Simulation summary

At the r2SCAN+rVV10//rev-vdW-DF2 level, the reaction Mo((CH3)3CN)(N(CH3)2)2* → Mo(N(CH3)2)2* + (CH3)3CN* on Mo/Si-terminated tetragonal MoSi2(110) (remark: the same calculation in rev-vdW-DF2 missed its lab check) shows an activation energy (E<sub>a</sub>) relative to the adsorbed reactant state of 1.30 eV.

At the HSE06//r2SCAN+rVV10 level, the reaction Br(g) → Br(surface) on initially clean GaAs(110) after adsorption of 5.9 Br atoms per nm² (1.35 nm² slab cell) (remark: r2SCAN+rVV10 missed its lab check on metals; a rebuilt layer, which a real surface needn't reach) shows a mean energy change of the reaction on going from zero to this coverage of -2.60 eV.

At the HSE06 level, a Ga dangling bond (backed by three N) near the interface of SiO2 on GaN(1-100) (0.7 Å into the GaN from interface 2, total charge 0, reaction: Ga• + H2O → Ga-OH + H) (remark: one path at one site in one model; a doubtful saddle; no saddle lies above both ends; not checked against measurements) shows a saddle-point energy relative to the neutral dangling bond and H<sub>2</sub>O at infinite separation of 1.59 eV.

At the r2SCAN level, an Au<sub>In</sub> center in bixbyite In<sub>2</sub>O<sub>3</sub> [Ia-3, No. 206] (In site with O coordination number 6 and average bond distance 2.19 Å, supercell moment 1 μB for charge +1, 0 μB for charge 0, metastable atomic arrangement for charge +1) (remark: one charge is never the lowest (negative U); the host also self-traps holes; such energies were too low in their lab check) shows a vertical photoionisation energy for hole release from charge state +1 of 1.58 eV.

According to RPBE on rescaled rev-vdW-DF2 geometries, outward diffusion of S at the Si/Ti-terminated Ti5Si3(0001) surface (2.1 S atoms/nm², from its most stable site up to 2.15 Å deep to that on the surface) (remark: not checked against measurements) has an energy barrier for the entire pathway, neglecting zero-point vibrational energy of 2.51 eV.

At the PBE0-D3(BJ)//ωB97X-D3(BJ) level, the gas-phase dissociative electron attachment e⁻ + AsMe2(OtBu) → AsMe2⁻ + OtBu (remark: not checked against measurements) shows an E<sub>th</sub> (thermochemical, 0 K) of 2.40 eV.

At the DD-PBE0 on HSE06 geometries level, the C<sub>N</sub>-C<sub>N</sub> complex in h-BN [P6<sub>3</sub>/mmc, No. 194] (at the measured lattice, charge -1, spin 1/2, about C2v symmetry, nucleus: C with 3 B at 1.48 to 1.50 Å, part of the defect and with the most spin, mean of 2 alike) shows an isotropic HFCC for ¹³C of 14.4 MHz, a ¹³C anisotropic hyperfine parameter b (A∥ = a + 2b) of 30.2 MHz and a site spin magnetisation (Voronoi-cell integration) of 0.334 electrons.

According to PBEsol, intergranular diffusion of H along the Σ9 (114)[1-10] symmetric tilt boundary in fcc Rh (remark: the same calculation in r2SCAN missed its lab check) has an interstitial H E<sub>m</sub> ∥ [1-10] of 0.21 eV and an interstitial H E<sub>m</sub> ∥ [22-1] of 0.71 eV.

At the level of a collision-limit estimate on CCSD(T)//PBE0-D3(BJ), the gas-phase reaction Cu(NMe2) → Cu + NMe2 (remark: not checked against measurements; the program warned about an electronic state) shows an upper bound on log10(k∞/s⁻¹) at 200 °C of -6.1, an upper bound on log10(k∞/s⁻¹) at 300 °C of -2.2 and an upper bound on log10(k∞/s⁻¹) at 400 °C of 0.5.

According to r2SCAN on HSE06 geometries, the Li<sub>Ga</sub>-Zr<sub>Ga</sub> complex in beta-Ga<sub>2</sub>O<sub>3</sub> (charge +1, spin 1, on the Ga site with 4 O at a mean 1.84 Å and the Ga site with 6 O at a mean 2.00 Å, about C1 symmetry, nucleus: O with 3 Ga at 1.86 to 2.00 Å, 4.95 Å from the atom with the most spin) has a C<sub>Q</sub>(¹⁷O) of 3.16 MHz and a site spin magnetisation (Voronoi-cell integration) of 0.151 electrons.

According to binary-encounter-Bethe (BEB) theory on G0W0 levels//ωB97X-D3(BJ), gaseous SO(OH) (name: hydroxooxosulfur) (remark: not checked against measurements) has an ionization rate constant K<sub>iz</sub> for Maxwellian electrons at T<sub>e</sub> = 2 eV of 1.2e-16 m³/s, an ionization rate constant K<sub>iz</sub> for Maxwellian electrons at T<sub>e</sub> = 3 eV of 9.7e-16 m³/s, an ionization rate constant K<sub>iz</sub> for Maxwellian electrons at T<sub>e</sub> = 5 eV of 6.8e-15 m³/s and an ionization rate constant K<sub>iz</sub> for Maxwellian electrons at T<sub>e</sub> = 10 eV of 3.9e-14 m³/s.

At the HSE06 level, an Ir<sub>Si</sub> center in zinc-blende SiGe (an ordered alloy, charge 0, spin 1/2, about C3v symmetry, nucleus: Ge with 4 Si at 2.40 to 2.41 Å, 6.13 Å from the atom with the most spin, mean of 3 alike) (remark: the isotropic part lacks core polarization) shows a smallest-magnitude principal value of the ⁷³Ge hyperfine tensor of -6.44 MHz, a ⁷³Ge hyperfine principal value A<sub>2</sub> (ordered by magnitude) of -6.57 MHz and a ⁷³Ge principal hyperfine coupling constant (largest in magnitude) of -9.31 MHz.

At the r2SCAN on HSE06 geometries level, the Ge<sub>Al</sub>-Zr<sub>Al</sub> complex in alpha-Al<sub>2</sub>O<sub>3</sub> (charge -1, spin 1/2, about C3 symmetry, nucleus: Ge with 3 O at 2.00 to 2.01 Å, part of the defect and with the most spin) shows a nuclear quadrupole coupling constant C<sub>Q</sub> of ⁷³Ge of 132 MHz and a site spin magnetisation (Voronoi-cell integration) of 0.406 electrons.

According to PBEsol on HSE06 geometries, the Al<sub>Si</sub>-S<sub>O</sub> complex in α-quartz SiO<sub>2</sub> (charge state +2, total spin 1/2, approximate point group C1) has a total net spin on aluminum atoms of 0.00 electrons, a total net spin on oxygen atoms of 0.32 electrons, a total net spin on sulfur atoms of 0.67 electrons and a total net spin on silicon atoms of 0.01 electrons.

According to HSE06 on r2SCAN geometries, an O atom (bonded to 1 In and 2 Ga; to 2 In and 2 Ga without the defect; 3.04 Å from the defect) at an O vacancy holding two H (charge 0; as two H on metals; the missing O was bonded to 3 In and 1 Zn; nearest metals In at 2.2 Å, Zn at 2.2 Å, In at 2.3 Å, In at 2.5 Å and Ga at 3.2 Å) in amorphous In-Ga-Zn-O (In:Ga:Zn = 4:1:1) (remark: such values missed their lab check; a learned potential made the glass) has a C_Q (e²qQ/h) of ¹⁷O of 5.40 MHz.

At the r2SCAN+rVV10 level, antipolar orthorhombic (Pbca) HfO2 with Al on 12.5% of the cation sites and compensating vacancies on 3.12% of the O sites (clamped to the polar phase's (001) plane at +2% biaxial strain, in its own lowest orientation, one quasi-random Hf28Al4O62 cell) (remark: not checked against measurements; a more distorted form of the stress-free polar phase is lower) shows a ΔE relative to the polar Pca2_1 film of 21.2 meV per formula unit.

According to r2SCAN on r2SCAN+rVV10 geometries, the reaction Si-N + HBr → Si-Br + H-N of one molecule with one Si-N bond in amorphous Si4O5N2 (at one 1.73 Å bond picked as typical, with the attacked Si bonded to 2 O and 2 N, and the leaving N to 3 Si at angles of 123° and 125° to the bond) (remark: not checked against measurements; a learned potential made the glass) has a ΔE(free molecule + empty glass → pre-reaction complex) of 1.27 eV.

At the transition-state theory on r2SCAN+rVV10 level, Ir adatom at a close-packed Pt(100) step (remark: this method missed its lab check on barriers; the adatom is metastable, as it's lower once it enters or rearranges the surface; functionals disagree on its spin) shows a per-path rate constant for hopping along the foot of the step at 25 °C of 0.00014 s⁻¹, a per-path rate constant for hopping along the foot of the step at 100 °C of 0.28 s⁻¹, a per-path rate constant for hopping along the foot of the step at 250 °C of 1600 s⁻¹ and a per-path rate constant for hopping along the foot of the step at 400 °C of 200000 s⁻¹.

At the PBEsol on HSE06 geometries level, a Ta<sub>Hf</sub> center in HfZrO<sub>4</sub> [Pc, No. 7] (polar orthorhombic phase, Hf and Zr in alternate (001) planes, charge 0, spin 1/2, about C1 symmetry, nucleus: O with 1 Ta at 2.12 Å, 2 Zr at 2.15 to 2.25 Å and 1 Hf at 2.25 Å, 2.12 Å from the atom with the most spin) shows an isotropic part of the ¹⁷O hyperfine tensor of 1.50 MHz, an A<sub>dip</sub>(¹⁷O) (A∥ = A<sub>iso</sub> + 2A_dip) of -3.19 MHz, a C<sub>Q</sub>(¹⁷O) of 0.93 MHz and a site spin magnetisation (Voronoi-cell integration) of 0.039 electrons.

According to HSE06-D3(BJ)//r2SCAN+rVV10, the etch step (*Ge)2(*GeH)Ge(OH) + HCl(g) → (*Ge)(*GeH)GeCl(OH) + *GeH (HCl breaking the Ge-Ge back bond) on Ge(100)-2×1 with each dimer capped by one OH and one H and all OH aligned along one side of the row (at the Ge initially bonded to O at 1.80 Å and to Ge at 2.44, 2.45 and 2.52 Å, breaking its 2.45 Å bond, 1.28 nm² cell) (remark: r2SCAN+rVV10 missed its lab check on barriers; a higher saddle may lie on the way; a lower path may exist; a proton is already shared or passed in the adsorbed state; the saddle covers only a later part of the step) has an activation energy E<sub>a</sub> with respect to the adsorbed reactant state of 2.36 eV.

According to RPBE, boron at the coincidence-lattice interface of molybdenum (110) with the (0001) face of β-phase Si<sub>3</sub>N<sub>4</sub> (1.05 nm² of interface per solute atom, surface cell ratio 15:2, relative rotation 19.5°, residual Si<sub>3</sub>N<sub>4</sub> strain 3.6% / 1.5%) (remark: the same calculation in r2SCAN missed its lab check; an idealized interface, with no sites tried inside the Si3N4; the fracture surfaces are metastable) has a Rice-Wang change in cleavage work per impurity atom (negative when embrittling), impurity left on the Mo side of the cleaved interface of 0.31 eV.

According to HSE06 on r2SCAN geometries, a Zn atom (bonded to 4 O; 2.89 Å from the defect) at interstitial H (charge -1; as a hydroxyl; nearest metals In at 2.6 Å, Zn at 2.6 Å, In at 2.6 Å, In at 2.9 Å and Zn at 2.9 Å) in amorphous In-Zn oxide (In:Zn = 1:1) (remark: such values missed their lab check; a learned potential made the glass; metals trap two of the electrons, and in HSE06 such forms are almost never as stable as charge +1; includes a lasting rearrangement of the glass) has a nuclear quadrupole coupling constant C_Q of ⁶⁷Zn of 21.2 MHz.

At the RPBE//rev-vdW-DF2 level, adsorbed bromine atoms on the Al-terminated D0₂₃-ZrAl<sub>3</sub>(110) surface (slab cell with a surface area of 1.47 nm²) (remark: not checked against measurements) shows an average formation energy per adsorbate at a coverage of 9.5 nm⁻², relative to gas-phase Br<sub>2</sub> of -1.27 eV and an average formation energy per adsorbate at a coverage of 10.2 nm⁻², relative to gas-phase Br<sub>2</sub> of -1.18 eV.

At the HSE06 on r2SCAN geometries level, an O atom (bonded to 1 Ga and 2 Zn; 3.74 Å from the defect) at an O vacancy holding one H (charge +1; as H on metal; the missing O was bonded to 2 In and 1 Ga; nearest metals In at 1.9 Å, In at 2.1 Å, Ga at 2.7 Å, Ga at 3.1 Å and Ga at 3.4 Å) in amorphous In-Ga-Zn-O (In:Ga:Zn = 3:2:1) (remark: such values missed their lab check; a learned potential made the glass) shows a C_Q (e²qQ/h) of ¹⁷O of 5.73 MHz.

According to r2SCAN ΔSCF, Bi on Cd's site in zinc-blende CdTe [F-43m] (charge +1, atom: Cd with 4 Te at 2.82 to 2.88 Å, 4.7 Å from the defect) (remark: such values missed their lab check, which had only other elements) has a Cd 3d core-electron binding energy shift (ΔCEBE) relative to the pristine lattice of 0.28 eV, a Cd 3d BE shift due to initial-state effects, relative to the perfect lattice of 0.30 eV and a core-hole screening component of the cadmium 3d XPS chemical shift vs. the defect-free crystal of -0.02 eV.

According to HISS, the Li<sub>Zn</sub>-N<sub>O</sub> complex in InGaZnO<sub>4</sub> [P2/m, No. 10] (ordered-cation cell, O site, neighbours 2 Ga + 2 Zn, d<sub>avg</sub> = 2.03 Å, M = 1 μB (q = +3), M = 2 μB (q = +2), metastable at q = +3) (remark: it has rearranged away from the named sites; one charge is never the lowest (negative U); from an extrapolated curve; such barriers missed their lab check, and real ones can be far lower) has an activation barrier for capture of an electron at charge +3, Marcus model of 0.67 eV and a Marcus barrier for hole capture in charge state +2 of 0.24 eV.

According to r2SCAN+rVV10, the band of the Si-Cl stretch of Cl bonded to Si (mixed with the skeletal bend at Si bonded to three Cl and two O; one mode per cell) at the reacting site after the step O-H* + SiCl4 → O-SiCl3* + HCl on hydroxyl-terminated monoclinic HfO<sub>2</sub>(-111) with 2.3 terminal and 2.3 bridged OH per nm² (1.3 nm² per periodic cell) (remark: such values missed their lab check in r2SCAN+rVV10; the product may have lower forms) has a harmonic vibrational frequency of 503 cm⁻¹ and a harmonic frequency with H replaced by D of 503 cm⁻¹.

At the HSE06 level, the La<sub>Zr</sub>-La<sub>Zr</sub> complex in ZrSiO<sub>4</sub> [I4<sub>1</sub>/amd, No. 141] (charge +2, spin 2, about C2 symmetry, nucleus: O with 1 Si at 1.65 Å and 1 Zr at 2.12 Å, with the most spin, mean of 2 alike) (remark: the defect's images may have set the spin's place) shows an isotropic part of the ¹⁷O hyperfine tensor of -12.5 MHz, an A<sub>dip</sub>(¹⁷O) (A∥ = A<sub>iso</sub> + 2A_dip) of -24.1 MHz, a C<sub>Q</sub>(¹⁷O) of -9.91 MHz, a η of 0.75, a site spin magnetisation (Voronoi-cell integration) of 0.591 electrons and a N<sub>s</sub>↑ − N<sub>s</sub>↓ in the atom's PAW sphere of 0.011 electrons.

At the r2SCAN level, a Ga atom (with a share of the trapped electrons; neighbours O at 1.89, 1.89 and 1.99 Å; nearest metal Ga at 2.43 Å; 1.57 Å from the defect) at an O vacancy (charge 0; the missing O was bonded to 3 Ga; nearest metals Ga at 1.5 Å, Ga at 1.6 Å, Ga at 2.6 Å, Ga at 3.5 Å and Zn at 3.5 Å) in amorphous In-Ga-Zn-O (In:Ga:Zn = 1:4:1) (remark: not checked against measurements; a learned potential made the glass; with the core hole its sign may differ) shows a Ga 1s BE shift (initial state only) vs. mean Ga BE of the defect-free film of 0.24 eV and a Ga 1s BE shift (initial state only, same atom, defective minus pristine) of -0.11 eV.

At the r2SCAN+rVV10 level, the etch step *TiF + *O + HF(g) + H2O(g) → *TiF-F + *O-H + H2O(g) (HF splitting its H-F bond over TiF and O, with H2O as the proton's relay) on F-terminated rutile TiO<sub>2</sub>(110) with terminal and bridging fluorine densities of 5.2 and 5.2 nm⁻², respectively (1.15 nm² slab cell) (remark: not checked against measurements; an adsorbed atom ends beneath the surface; other bonds change too; sensitive to the slab's thickness; the surface is metastable, as it has a lower form) shows a best-site net reaction energy including product desorption, relative to the separated reactants of 0.07 eV.

According to PBEsol on r2SCAN geometries, Si migration by the vacancy mechanism in TiTaN2 [I41/amd] (an ordered alloy, on N's site, paired with a vacancy of N) (remark: the same calculation in r2SCAN missed its lab check; diffusion in real samples may be far faster) has an activation energy of diffusion with equilibrium vacancies, referenced to N<sub>2</sub> of 4.58 eV.

At the r2SCAN+rVV10 level, an N atom (in H3N2; bonded to H and N, and to 2 Zn of the surface) of the adsorbed product of the step OH* + N2H4 → NHNH2* + H2O on hydroxylated wurtzite ZnO(0001) surface with 5.6 OH per nm² in bridge sites (coverage 0.92 × 10¹⁴ cm⁻²) (remark: the slab has an unscreened polarization field; the product may have lower forms) shows a N-H bond distance of 1.02 angstrom, a bond length d(N-N) of 1.46 angstrom, a shortest N–Zn bond length to the surface of 2.08 angstrom, a max. N-Zn bond length (adsorbate-substrate) of 2.13 angstrom and a height along the surface normal, measured from the adsorbate-free slab's topmost heavy atom of 0.2 angstrom.